Computed values

r²SCAN+rVV10 predicts that hexagonal Hf<sub>3</sub>Al<sub>3</sub>C<sub>5</sub> (P6<sub>3</sub>/mmc, hexagonal) has a volume of 11.8 Å³ per atom.

revTPSS gives V<sub>2</sub>GaC MAX phase a volume of 11.7 Å³ per atom.

DFT (r2SCAN) gives tetragonal YNiRuSi<sub>2</sub> (I-4m2, tetragonal) a volume of 15.6 Å³ per atom.

DFT (r2SCAN) gives tetragonal Sr<sub>2</sub>AgAl<sub>7</sub> (P4mm, tetragonal) a volume of 21.9 Å³ per atom.

DFT (r2SCAN) gives tetragonal K<sub>10</sub>O<sub>3</sub>I<sub>4</sub> (I4/mmm, tetragonal) a volume of 31.8 Å³ per atom.

DFT (r2SCAN) gives Na5AgO4 (C2/m) a volume of 14.6 Å³ per atom.

DFT (r2SCAN) predicts that rhombohedral FeCo<sub>6</sub>Ga<sub>3</sub> (R3m, rhombohedral) has a volume of 11.5 Å³ per atom.

DFT (r2SCAN) gives Li5Sr2Pd5 (Pmmm) a volume of 18.0 Å³ per atom.